Calculations on CdAlSbS in R3m with MACE-MPA-0+D3(BJ) (machine-learned potential) yield a bulk modulus of 53 GPa.

Calculations on LaRu intermetallic in Pm-3m with HSEsol+SOC yield a bulk modulus of 107 GPa.

With PBEsol, we obtain for the calcium magnesium hydride Ca2MgH6 in P-3m1 a bulk modulus of 55 GPa.

With PET-OMAD-S+D3(BJ) (machine-learned potential), we obtain for KNa2SbS2Se2 in Fmm2 a bulk modulus of 25 GPa.

With PBEsol, we obtain for Hf4NiGa intermetallic in I422 a bulk modulus of 133 GPa.

Calculations on SrPb2SnO in P4/mmm with MACE-MPA-0 (machine-learned potential) yield a bulk modulus of 54 GPa.

With PBEsol, we obtain for the calcium silver rhodium hydride CaAgRhH6 in F-43m a bulk modulus of 65 GPa.

Calculations on MgRh5 intermetallic in R32 with HSE12s yield a bulk modulus of 230 GPa.